First-principles data

tetragonal Mn2FeAuN (P4/mmm, #123) was studied in DFT-r2SCAN, where its shortest Fe–N bond length equals 1.90 Å, its shortest Mn–N bond length equals 2.03 Å and its shortest Mn–Au bond length equals 2.78 Å.

Within r2SCAN+rVV10, Cs2Rb3Cl5 (C2/m) is found to have a zz component of the Cs electric-field-gradient tensor in its principal axis system of -0.51 ×10²¹ V/m², a η_Q(Cs) of 0.90, a magnitude of the Cs quadrupole coupling constant of 0.042 MHz and a highest nuclear quadrupole resonance frequency of cesium of 0.008 MHz.

Within DFT-r2SCAN, tetragonal ordered Hf0.8Zr0.2Co (P4/mmm, #123) is found to have a density of states at the Fermi level with spin-orbit coupling of 0.43 per eV per atom and an E_coh with spin-orbit coupling of 5.68 eV/atom.

The Mössbauer signal from 193Ir nuclei in orthorhombic Y4IrGa3 (Pmm2, #25) was studied in DFT-r2SCAN, where its isomer shift at Ir nuclei with respect to a metallic Ir absorber equals 1.72 mm/s.

orthorhombic Ba2Pt9Ga16 (Immm, #71) was studied in DFT-r2SCAN, where its mean atomic volume equals 17.9 Å³/atom.

monoclinic Ba2CuZnCr2F14 (C2/c, #15) was studied in r2SCAN+U, where its Ba 5p orbital occupancy per atom equals 6.0, its band center ε_5p − E_VBM of occupied Ba states equals -10.28 eV, its Cu 3d orbital occupancy per atom equals 9.1, its band center ε_3d − E_VBM of occupied Cu states equals -3.40 eV, its Zn 3d orbital occupancy per atom equals 10 and its band center ε_3d − E_VBM of occupied Zn states equals -4.49 eV.

Within DFT-r2SCAN, orthorhombic WCrB2 (Amm2, #38) is found to have an average Bader charge of W of 0.79 e, an average Bader charge of Cr of 0.90 e and an average Bader charge of B of -0.84 e.

Within r2SCAN shifted to the HSE06 gap, Ba2AlF7 (C2/c) is found to have a static index of refraction (electronic only) of 1.48, an optical permittivity ε_opt of 2.18, a n at 589 nm of 1.48, a long-wavelength Δn of 0.009, a 589 nm birefringence of 0.009 and an Abbe number V_d of 98.

hexagonal CsRbNaBi (P63mc, #186) was studied in r2SCAN+rVV10, where its conduction-band effective mass parallel to the ab plane equals 0.12 mₑ and its effective electron mass in the c direction equals 0.18 mₑ.

orthorhombic CuC5O2N2H3Br (Pmc21, #26) was studied in r2SCAN+rVV10, where its degree of spin polarization of the current equals -100 %.

Within r2SCAN+rVV10, Ba6RhPt (Amm2) is found to have a mean atomic volume of 42.8 Å³/atom.

Within DFT-r2SCAN, tetragonal Cu2MnAlSe4 (I-4, #82) is found to have a shear modulus G of 18.7 GPa, a Young's modulus E of 51.3 GPa, a Poisson's ratio of 0.37, a density of 4.95 g/cm³, a bulk modulus B of 65.5 GPa and a universal elastic anisotropy (A_U) of 1.2.

tetragonal Ta2RhPt (P4/mmm, #123) was studied in DFT-r2SCAN, where its shortest Ta–Pt bond length equals 2.82 Å and its shortest Ta–Rh bond length equals 2.82 Å.

monoclinic NaTlAs2O6 (C2/c, #15) was studied in DFT-r2SCAN, where its shortest As–O bond length equals 1.63 Å, its shortest Na–O bond length equals 2.30 Å and its shortest Tl–O bond length equals 2.80 Å.

Within DFT-r2SCAN, tetragonal Ca2Ni4GaP3 (P-4m2, #115) is found to have an unscreened intraband plasma energy of 4.61 eV, a lowest unscreened intraband plasma energy over electric-field directions of 4.25 eV, a lowest plasmon energy of 17.09 eV, a −ε_1/ε_2 at 633 nm of 0.34, a percentage of solar radiation absorbed by an opaque slab of 42 % and a T_vis of a 10 nm film of 41 %.

Within DFT-r2SCAN, Ce5Cr2S12 (C2/m) is found to have a total magnetic moment per atom of 0.42 μB/atom.

tetragonal Cs2Mg2InCl7 (I4/mmm, #139) was studied in r2SCAN+rVV10, where its ΔE_f equals -2.09 eV/atom.

monoclinic KZnMnBr5 (C2/c, #15) was studied in r2SCAN+U+rVV10, where its average Bader volume of K equals 22.2 Å^3, its average Bader volume of Zn equals 13.8 Å^3, its average Bader volume of Mn equals 12.5 Å^3 and its average Bader volume of Br equals 38.0 Å^3.

rhombohedral RbAgPb2Br6 (R3, #146) was studied in r2SCAN shifted to the HSE06 gap + spin-orbit coupling, where its computed absorption onset relative to the band gap equals 0.07 eV, its direct absorption edge (α = 10 μm⁻¹) equals 2.92 eV, its direct-transition absorption coefficient α(589 nm) equals 0.00 per μm and its maximum theoretical PV efficiency for a 0.5-micrometer-thick absorber (direct absorption only) equals 13.1 %.

Within r2SCAN+rVV10, monoclinic C12H6O4S2 (P21/c, #14) is found to have an electron effective mass for density of states calculations of 2.5 mₑ, a CB effective density of states at 300 K of 1e+20 cm⁻³, an energy separation to the next conduction band of 0.11 eV, a hole mass of 16 mₑ, a density-of-states mass m_d* for holes of 19 mₑ and an effective valence band density of states (300 K) of 2.1e+21 cm⁻³.

La2ZnPtO6 (R-3) was studied in DFT-r2SCAN, where its shear modulus G equals 57.8 GPa, its Young's modulus E equals 156 GPa, its Poisson's ratio equals 0.35, its density equals 8.41 g/cm³, its bulk modulus B equals 168 GPa and its universal elastic anisotropy (A_U) equals 0.24.

Within DFT-r2SCAN, tetragonal ScFe2Ga2C (P4/mmm, #123) is found to have a density of states at the Fermi level of 0.56 per eV per atom.

tetragonal YPt2GeSi (P4/nmm, #129) was studied in DFT-r2SCAN, where its interband imaginary permittivity ε″ at 0.5 eV equals 55, its interband imaginary permittivity ε″ at 0.75 eV equals 35, its interband imaginary permittivity ε″ at 1 eV equals 29, its interband imaginary permittivity ε″ at 1.25 eV equals 22, its interband imaginary permittivity ε″ at 1.5 eV equals 18 and its interband imaginary permittivity ε″ at 2 eV equals 13.

orthorhombic AuGaTe2 (Ibam, #72) was studied in r2SCAN+rVV10, where its percentage of solar radiation absorbed by an opaque slab equals 64 %, its T_vis of a 10 nm film equals 40 %, its spectral width of the hyperbolic regime equals 0.00 eV and its interband ε_2 averaged over 800–2500 nm equals 0.64.